Q: What does r2SCAN give for the RhTe/F-terminated diamond (111) metal-semiconductor junction?
A: The specific interface energy γ<sub>i</sub> is -6.05 J/m2.

Task: estimate the r2SCAN result for NbIr on c-BN(110).
Answer: specific interface energy γ<sub>i</sub> 3.74 J/m2

Q: What does r2SCAN give for the MoAl<sub>5</sub>/AlN (000-1) metal-semiconductor junction?
A: The specific interface energy γ<sub>i</sub> is 1.82 J/m2.

Q: What does r2SCAN give for the Ti<sub>5</sub>Sn<sub>3</sub>/Si (110) metal-semiconductor junction?
A: The specific interface energy γ<sub>i</sub> is -0.21 J/m2.

Task: estimate the r2SCAN result for the Ca<sub>3</sub>Au/GaSb (001) metal-semiconductor junction.
Answer: specific interface energy γ<sub>i</sub> -1.32 J/m2

Q: What does r2SCAN give for the HfRh/InP (001) metal-semiconductor junction?
A: The specific interface energy γ<sub>i</sub> is 0.15 J/m2.

Task: estimate the r2SCAN result for the VAu<sub>2</sub>/GaP (001) metal-semiconductor junction.
Answer: specific interface energy γ<sub>i</sub> 0.80 J/m2

Task: estimate the r2SCAN result for the ErSi/GaN (10-10) metal-semiconductor junction.
Answer: specific interface energy γ<sub>i</sub> 1.03 J/m2

Task: estimate the r2SCAN result for La5Si3 on Si(111), with segregated B.
Answer: specific interface energy γ<sub>i</sub> 0.08 J/m2

Q: What does r2SCAN give for the V<sub>5</sub>Si<sub>3</sub>/Si (110) metal-semiconductor junction, with interfacial Bi?
A: The specific interface energy γ<sub>i</sub> is 1.90 J/m2.

Q: What does r2SCAN give for the ScCu<sub>2</sub>Ga/AlGaN<sub>2</sub> (000-1) metal-semiconductor junction?
A: The specific interface energy γ<sub>i</sub> is -0.06 J/m2.

Task: estimate the r2SCAN result for the GdSi/InAs (001) metal-semiconductor junction.
Answer: specific interface energy γ<sub>i</sub> -0.59 J/m2

Task: estimate the r2SCAN result for the V<sub>3</sub>Pt/Ge (111) metal-semiconductor junction.
Answer: specific interface energy γ<sub>i</sub> 0.79 J/m2

Q: What does r2SCAN give for the ZrZn/Ge (110) metal-semiconductor junction?
A: The specific interface energy γ<sub>i</sub> is -0.57 J/m2.

Task: estimate the r2SCAN result for the CoAl/CdZnTe<sub>2</sub> (110) metal-semiconductor junction.
Answer: specific interface energy γ<sub>i</sub> 1.31 J/m2

Task: estimate the r2SCAN result for the IrTe<sub>2</sub>/6H-SiC (000-1) metal-semiconductor junction.
Answer: specific interface energy γ<sub>i</sub> 1.09 J/m2